First-principles data

NpSr3Na2O6 (space group #12) by r2SCAN → heat of formation -2.79 eV atom⁻¹
full-Heusler TiRu2Si by r2SCAN → heat of formation -0.97 eV atom⁻¹
La4CSb2 (space group I4/mmm) by r2SCAN+rVV10 → heat of formation -0.93 eV atom⁻¹
VNpPaO6 (space group #163) by r2SCAN+U → heat of formation -3.36 eV atom⁻¹